DFT results

- CoRu in Pm-3m, on the lattice of CoFe: PET-OMat-S (machine-learned potential) (remark: without LO-TO splitting) highest phonon wavenumber at q = 0 (without LO–TO splitting) 247 1/cm
- rhombohedral Sn3Si5 in No. 160, +1.6% biaxial strain in the (0001) plane: MACE-MPA-0 (machine-learned potential) volume 26.2 A^3/atom
- orthorhombic Y3TaO7 in No. 63: DFT-PBEsol calculated band-gap energy 3.46 eV
- KScHf2O6 in Pmm2, on the lattice of KScTi2O6: PBE+U (remark: doubtful) harmonic average of the effective mass of holes over crystal directions 2.056 m0